transition state of the gas-phase silylation Ru(C2H5)Cp(CO)2 + Si2H6 → Ru(SiH3)Cp(CO)2 + SiH3CH2CH3, on the singlet potential energy surface
functional: ωB97X-D3(BJ)
Si···C separation in the nascent bond: 2.33 angstrom
forming-bond Si-C Mayer BO: 0.40